Pm-3m Sr3SnO(110) on F-43m InAs(110) by r2SCAN+rVV10 (remark: this method failed a lab check: work of separation) => work of interfacial separation 0.997 J/m2
La₂O₃(0001) (P3̄m1)/Pr₂O₂S(0001) (P3̄m1) junction by r2SCAN+rVV10 => work of interfacial separation 2.20 J/m2, closest atomic contact across the interface 2.41 Å, interface dipole Δ -0.353 eV